Simulation summary

We ran PBEsol with a finer k-mesh on r2SCAN+rVV10 geometries on a short-circuited Pt(111)/wurtzite AlN(0001)/Pt(111) capacitor (8 cation planes thick, fcc Pt strained to fit the film, abrupt single-domain model, with 1 N removed and 1 O added for each outermost cation at its top interface, polarized toward the top interface) (remark: not checked against measurements; an electrode reconstructed; an electrode reconstructed in the reference capacitor; includes any change in the interface's reconstruction) and found that its energy change from the stoichiometric interface (relative to N2 and O2 at 0 K, uncorrected) is -2.42 eV per N replaced.

When a wurtzite-type Al0.67Sc0.33N(0001) capacitor with Ti-terminated TiN(111) electrodes at zero bias (8 cation planes thick, ordered alloy with zigzag chains of the rarer cation, rock-salt TiN strained to fit the film, abrupt single-domain model, with 1/3 N removed and 1/3 O added for each outermost cation at its top interface, polarized toward the top interface) is calculated with PBEsol on r2SCAN+rVV10 geometries (remark: not checked against measurements; the electrode is strained by up to 5.6%; includes any change in the interface's reconstruction), the energy change from the stoichiometric interface (relative to N2 and O2 at 0 K, uncorrected) is -3.04 eV per N replaced.